Calculated properties

Calculations on a shorted capacitor of polar (Pca21) ZrO2 (111) between Ru(0001) electrodes (6 cation planes thick, hcp Ru strained to fit the film, abrupt single-domain model, polarization counted from cubic fluorite, with 1/2 N added for each outermost cation at its top interface, polarized toward the top interface) with PBEsol with a finer k-mesh on r2SCAN+rVV10 geometries (remark: the same calculation in HSE06 missed its lab check) yield an electron barrier (interface that the polarization points away from) of 1.44 eV, an electron barrier (interface that the polarization points toward) of 1.77 eV, a hole barrier (interface that the polarization points away from) of 2.39 eV and a hole barrier (interface that the polarization points toward) of 2.06 eV.
With rev-vdW-DF2, we obtain for the reaction Al(CH3)2(Cp)* → Al(CH3)(Cp)* + CH3* on Al-terminated D023-ZrAl3(110) (remark: this method puts whole depositions too far uphill) a reaction energy (each species adsorbed separately) of -0.05 eV.
Calculations on an O atom (bonded to C and Ti; one of 2 alike) of intact adsorbed Ti(OiPr)4 on hydroxylated monoclinic HfO2(-111) surface (2.3 terminal OH/nm², 2.3 bridging OH/nm²) (0.57 nm⁻² coverage) with r2SCAN+rVV10 yield a bond length O-C of 1.41 Å, a bond length O-Ti of 1.82 Å and a height above the adsorbate-free surface's top heavy atom of 2.5 Å.
Calculations on Hf on Al's site next to Zr on Al's site in wurtzite AlN in P63mc (charge 0, spin 1, about Cs symmetry, nucleus: Al with 4 N at 1.86 to 1.90 Å, 3.2 Å from the atom with the most spin, mean of 2 alike) with DD-PBE0 on HSE06 geometries (remark: the ground state is unsure; the isotropic part lacks core polarization) yield an isotropic ²⁷Al hyperfine coupling a of 2.93 MHz and an axial ²⁷Al hyperfine coupling b (A∥ = a + 2b) of 0.41 MHz.
Calculations on Hf(NH2)F4* → HfF4* + NH2* on Hf/N-terminated HfN(100) with RPBE//rev-vdW-DF2 (remark: this method puts whole depositions too far uphill) yield a reaction energy (each species adsorbed separately) of 1.04 eV.
Calculations on P_Si + H near the Si4O5N2/Si(001) interface (1.0 Å deep in Si, measured from interface 1) with DFT (r2SCAN) (remark: one site in one model; this method missed its lab check) yield a O-H bond length (charge state 0) of 0.980 Å, a harmonic O-H stretch wavenumber (charge state 0) of 3351 cm-1, an anharmonic O-H stretch wavenumber (charge state 0) of 3026 cm-1, a harmonic O-D stretch wavenumber (charge state 0) of 2439 cm-1 and an anharmonic O-D stretch wavenumber (charge state 0) of 2269 cm-1.
With ωB97M-V/SMD//B3LYP-D4, we obtain for the aqueous cleavage of the Zn-O bond of Zn(OH)(H2O)2-OZn(OH)(H2O)2 (a cluster model of an oxide of In, Ga, Zn or Sn, such as IGZO or ITO) by HF2⁻ with NH4⁺ (with 3 extra waters treated explicitly, 1 mol L⁻¹ preassembled etchant, metal first coordinates the incoming group) (remark: this method missed its lab check; the change with temperature is unreliable; the metal has fewer neighbors than in many solids, so may react far more easily than its film; the metal may hold too few waters; ωB97M-V's barriers on metals are below measured ones; forms with a further bridge, which can be much lower, were left out) a Gibbs energy barrier at 80 °C (largest rise from the reactants or any minimum reached first, even off the path) of 64.0 kJ/mol and a log10 of the Eyring rate per bond in s⁻¹ (80 °C, 1 mol/L of preassociated etchant) of 3.4.
With PBEsol ΔSCF on r2SCAN+rVV10 geometries, we obtain for a C atom (bonded to 3 H and N) of intact adsorbed HNEtMe on bare α-Al2O3(0001) (coverage 0.73 per nm²) a core-level C 1s binding energy (from the vacuum level of the adsorbate-free surface, calibrated to one measured line) of 291.47 eV.
With r2SCAN on r2SCAN+rVV10 geometries, we obtain for the adsorbed product of the step Ru(EtCp)2 → Ru(EtCp)* + EtCp* on pristine ruthenium (0001) substrate (0.99 nm⁻² coverage) (remark: the product may have lower forms) a work function with the adsorbate of 3.59 eV.
With r2SCAN+rVV10, we obtain for the reaction Ge-Ge + HCl → Ge-Cl + H-Ge of one molecule with one Ge-Ge bond in GeSe in the amorphous state (one 2.6 Å Ge–Ge bond picked for a low transition state, attacked Ge bonded to 3 Se and 1 Ge, leaving Ge bonded to 2 Se and 1 Ge at 92° and 93° to the bond) (remark: this method missed its lab check on reaction energies; a learned potential made the glass; the attacked bond doesn't fully break) a reaction energy (from the free gas and the empty glass, negative if favourable) of 0.29 eV.
With DFT (r2SCAN), we obtain for the P-As pair (P_N–As_N) in GaN (charge +1, C1 symmetry, atom: the defect's P, with 4 Ga as neighbours) an on-site force constant (stiffest axis, with all other atoms held) of 22.0 eV/Å², an on-site force constant (middle axis, with all other atoms held) of 21.0 eV/Å² and an on-site force constant (softest axis, with all other atoms held) of 14.3 eV/Å².
With LAK with a full core hole on r2SCAN geometries, we obtain for an O atom (neighbours Ga at 1.88 Å (which has 4 O), In at 2.12 Å (5 O), In at 2.24 Å (6 O), In at 2.65 Å (6 O)) in amorphous oxide with a metal composition of In:Ga:Zn = 2:1:1 (defect-free, melt-quenched sample 6, broadened by 1 eV, energy scale aligned to the experimental peak of ZnO) (remark: such values missed their lab check; a learned potential made the glass) an onset of the O K-edge absorption (where the cross-section reaches 0.25 Mb) of 531.62 eV, a centroid of the O K-edge absorption (over 528 to 548 eV) of 538.40 eV, a peak energy of the O K-edge absorption (1st of 4 peaks) of 534.3 eV, a peak energy of the O K-edge absorption (2nd of 4 peaks) of 538.2 eV, a peak energy of the O K-edge absorption (3rd of 4 peaks) of 543.7 eV and a peak energy of the O K-edge absorption (4th of 4 peaks) of 546.7 eV.
Calculations on an O atom (bonded to 2 Ga and 1 Zn; 2.50 Å from the defect) at interstitial H (charge -1; as a hydroxyl; nearest metals Zn at 2.5 Å, Zn at 2.6 Å, In at 2.8 Å, Ga at 2.9 Å and Zn at 3.1 Å) in low-density amorphous structure of InGaZnO4 at 5.24 grams per cubic centimetre with DFT (r2SCAN) (remark: such values missed their lab check; a learned potential made the glass; the structure isn't a minimum in HSE06; metals trap two of the electrons, and in HSE06 such forms are almost never as stable as charge +1) yield a quadrupole coupling C_Q of ¹⁷O of 5.23 MHz and a field-gradient asymmetry η of 0.85.
Calculations on anatase TiO2:Nd (2 Nd replacing Ti, 1 O vacancy, 16-formula-unit cell) (lowest-energy configuration found, zero stress, space group P1, axes of the ideal anatase cell with a ≤ b) with r2SCAN+rVV10 (remark: this method missed its lab check; the anatase cell is partly reconstructed; functionals give different space groups; the cell is polar, so this may be a frozen ferroelectric's response) yield a soft-mode frequency along b of 261 cm-1, a soft-mode share of the ionic permittivity along b of 0.29 and a soft-mode share of the ionic permittivity along c of 0.13.
With optB86b-vdW on r2SCAN geometries, we obtain for substitutional K on the Nb site in NbSi2 in #180 (remark: not checked against measurements) a solution energy (against bulk K and bulk Nb) of 6.57 eV.
With DFT (r2SCAN), we obtain for CoSi2(111) (Si-terminated)/Ti(0001) CSL interface with Cl in place of Co (substitutional solute, most open Co site, 0.86 nm² of interface per solute atom, 7:12 commensurate surface cells, in-plane rotation 10.9°, titanium strained -2.2% and -2.2%) (remark: not checked against measurements; an idealized interface, with no sites tried inside the Ti; the partner has distorted; a lower, rearranged form isn't counted; may depend strongly on the coverage; the host has moments that may be an artifact; the interface was relaxed in a higher electronic state) a segregation energy from a substitutional site in bulk CoSi2 (negative if bound) of -0.44 eV.
With harmonic transition-state theory on optB88-vdW//rev-vdW-DF2, we obtain for hydrogen loss from adsorbed CH3OH (CH3OH* → CH2OH* + H*) on the Mo/Si-terminated (110) slab of tetragonal MoSi2 (remark: the same calculation in rev-vdW-DF2 missed its lab check on barriers; the barrier may be too low, as DFT didn't follow the whole path) a log10 of the forward rate constant in s⁻¹ (200 °C) of -0.2, a log10 of the forward rate constant in s⁻¹ (300 °C) of 2.1, a log10 of the forward rate constant in s⁻¹ (400 °C) of 3.6, a log10 of the backward rate constant in s⁻¹ (300 °C, per site at unit coverages) of 5.5 and a log10 of the reaction probability per collision from the gas (300 °C) of -6.7.
Calculations on an O atom (bonded to 4 In at 2.11 to 2.49 Å) in amorphous In-Ga-Zn oxide (In:Ga:Zn = 5:1:3) (defect-free, quenched sample 5) with HSE06 on r2SCAN geometries (remark: such values missed their lab check; a learned potential made the glass; the sign means little, as η is near 1) yield a quadrupole coupling C_Q of ¹⁷O of 0.83 MHz.
With DFT (r2SCAN), we obtain for an O atom (bonded to 2 Ga and 1 Zn at 1.80 to 1.93 Å) in amorphous oxide with a metal composition of In:Ga:Zn = 2:3:1 (pristine, quenched model 5) (remark: such values missed their lab check; a learned potential made the glass) a quadrupole coupling C_Q of ¹⁷O of 5.30 MHz and a field-gradient asymmetry η of 0.42.
Calculations on the removal of one surface atom as H2O(g) on initially clean rutile SnO2(110) with 2.3 adsorbed HF molecules per nm² (A = 1.29 nm² per surface cell) with HSE06//r2SCAN+rVV10 (remark: not checked against measurements; an upper bound; sensitive to the slab's thickness) yield a removal energy (at the easiest site found, with any ligands taken from the surface) of 3.47 eV.
With binary-encounter-Bethe (BEB) theory on G0W0 levels//ωB97X-D3(BJ), we obtain for gaseous ZnH(vinyl) (name: hydrido(vinyl)zinc) (remark: this method missed its lab check) a peak total electron-impact ionization cross section of 8.64 Å².
Calculations on a SrTiO3-based perovskite alloy with 6 Nd on the Sr sublattice and 6 Al on the Ti sublattice per 8 formula units (single quasirandom atomic arrangement, relaxed to σij = 0) with DFT-LDA (remark: not checked against measurements) yield an energy relative to 0.25 perovskite SrTiO3 + 0.75 perovskite NdAlO3 of 56.8 meV per formula unit.
Calculations on an O atom (bonded to 1 In, 2 Ga and 1 Zn; 3.99 Å from the defect) at an O vacancy (charge 0; the missing O was bonded to 3 In and 1 Ga; nearest metals Ga at 1.6 Å, In at 1.8 Å, In at 2.6 Å, In at 2.7 Å and Ga at 3.2 Å) in amorphous oxide with a metal composition of In:Ga:Zn = 1:4:1 with LAK on r2SCAN geometries (remark: such values missed their lab check; a learned potential made the glass) yield a quadrupole coupling C_Q of ¹⁷O of 2.40 MHz.
Calculations on a Si dangling bond (backed by two Si and one O) with added OH near the interface of SiO2 on Si(001) (1.3 Å into the Si from interface 1) with DFT (r2SCAN) (remark: one site in one model; its depth differs with its charge; this method missed its lab check) yield a O-H bond length (charge state 0) of 0.963 Å, a harmonic O-H stretch wavenumber (charge state 0) of 3796 cm-1, an anharmonic O-H stretch wavenumber (charge state 0) of 3621 cm-1, a harmonic O-D stretch wavenumber (charge state 0) of 2763 cm-1 and an anharmonic O-D stretch wavenumber (charge state 0) of 2670 cm-1.
Calculations on the Ni-S pair (Ni_i–S_Si) in Si (net charge 0 e) with DFT (r2SCAN) (remark: such values missed their lab check; one k-point can split like atoms by about 0.3 eV; the frozen core may make Si's shifts 10 to 20% too large) yield an initial-state Si 2p binding-energy shift from the perfect crystal (mean over 2 atoms 2.2 Å from the defect's centre) of 0.68 eV, an initial-state Si 2p binding-energy shift from the perfect crystal (one atom 2.6 Å from the defect's centre) of -0.54 eV, an initial-state Si 2p binding-energy shift from the perfect crystal (one atom 2.9 Å from the defect's centre) of 0.67 eV, an initial-state Si 2p binding-energy shift from the perfect crystal (mean over 2 atoms 3.4 Å from the defect's centre) of 0.21 eV, an initial-state Si 2p binding-energy shift from the perfect crystal (mean over 2 atoms 3.6 Å from the defect's centre) of 0.01 eV and an initial-state Si 2p binding-energy shift from the perfect crystal (one atom 4.0 Å from the defect's centre, the lower in value of 2 sorts there) of -0.35 eV.
With HSE06 ΔSCF on r2SCAN geometries, we obtain for an In atom (with a share of the trapped electrons; neighbours O at 2.12, 2.18, 2.20 and 2.26 Å; nearest metal In at 2.92 Å; 3.71 Å from the defect) at interstitial H (charge -1; as a hydroxyl; nearest metals In at 2.5 Å, In at 2.5 Å, In at 2.5 Å, Ga at 2.9 Å and Ga at 3.1 Å) in amorphous ternary oxide containing indium and gallium in a mole ratio of 1 to 2 (remark: not checked against measurements; a learned potential made the glass; metals trap two of the electrons, and in HSE06 such forms are almost never as stable as charge +1; includes a lasting rearrangement of the glass; without the cell's charged background, about 0.2 eV higher per unit of positive charge) a core-level In 3d binding-energy shift (relative to its element's mean in the defect-free film) of -0.33 eV.
With r2SCAN+rVV10, we obtain for the etch step NF3(g) → F (on 1 Ga) + NF2 (on 1 As) (NF3 breaking its N-F bond) on pristine GaAs(110) (1.35 nm² slab model) (remark: charges from the smooth valence density) a total Bader charge of the atoms that came from the gas (at the transition state) of -0.13 e and a total Bader charge of the atoms that came from the gas (with the products adsorbed) of -1.21 e.
With r2SCAN+rVV10, we obtain for the band of the antisymmetric C-H stretch of CH3 bonded to Pt (6 modes per cell) at the reacting site after the step Pt(MeCp)Me3 → C9H15Pt* + H* (Pt(MeCp)Me3 dissociates at a C-H bond of the ring's methyl) on p(2×2)-O on Ir(111) at a quarter monolayer in fcc hollows (A_cell = 1.0 nm²) (remark: the product may have lower forms) a mean length of the stretching bonds of 1.092 Å and a Cartesian force constant between the bond's two atoms (along the bond) of 30.6 eV/Å².
With transition-state theory on HSE06-D3(BJ)//r2SCAN+rVV10, we obtain for the reaction N-H* + PO(OMe)3 → N-PO(OMe)2* + MeOH (first ligand exchange) on β-Si3N4(0001) with 6.0 NH2 and 6.0 NH per nm² (1.50 nm² cell) (remark: r2SCAN+rVV10 missed its lab check on barriers) a log10 of the rate constant of crossing the barrier in s⁻¹ (from the adsorbed state, 100 °C) of -10.5, a log10 of the rate constant of crossing the barrier in s⁻¹ (from the adsorbed state, 200 °C) of -5.8, a log10 of the rate constant of crossing the barrier in s⁻¹ (from the adsorbed state, 300 °C) of -2.7 and a log10 of the rate constant of crossing the barrier in s⁻¹ (from the adsorbed state, 400 °C) of -0.5.
With DFT (r2SCAN), we obtain for a Zn atom (bonded to 4 O; 3.71 Å from the defect) at an O vacancy with one H 3.6 Å away (charge -1; as H on metal; the missing O was bonded to 2 In and 2 Zn; the metals nearest to the vacant site are In at 1.8 Å, In at 2.1 Å, Zn at 2.3 Å, Zn at 2.4 Å and In at 3.5 Å) in amorphous oxide with a metal composition of In:Ga:Zn = 1:1:4 (remark: not checked against measurements; a learned potential made the glass; it may ionize in a larger cell; metals trap two of the electrons, and in HSE06 such forms are almost never as stable as charge +1; without the cell's charged background, about 0.2 eV higher per unit of positive charge; with the core hole its sign may differ) an initial-state Zn 1s binding-energy shift (relative to its element's mean in the defect-free film) of 0.01 eV and an initial-state Zn 1s binding-energy shift (relative to the same atom without the defect) of 0.17 eV.
Calculations on palladium in place of an molybdenum atom in amorphous Mo2C (averaged over sites) with PBEsol on r2SCAN geometries (remark: not checked against measurements; a learned potential made the glass; some hops end in hardly any well; sites were chosen for an easy hop of the host's atom) yield a barrier to hop into a neighbouring Mo vacancy of 0.51 eV and an activation energy of the vacancy hop relative to Mo's own (barrier difference less binding) of -0.78 eV.
With DFT (r2SCAN), we obtain for an O atom (bonded to 2 Ga and 2 Zn; to 2 Ga and 1 Zn without the defect; 2.33 Å from the defect) at an O vacancy holding two H (charge +2; as one H on metal and a hydroxyl; the missing O was bonded to 1 Ga and 3 Zn; nearest metals Ga at 1.8 Å, Zn at 1.9 Å, Zn at 2.5 Å, Ga at 3.2 Å and Zn at 3.2 Å) in amorphous Ga-Zn oxide (Ga:Zn = 1:5) (remark: such values missed their lab check; a learned potential made the glass) a quadrupole coupling C_Q of ¹⁷O of -3.78 MHz and a field-gradient asymmetry η of 0.51.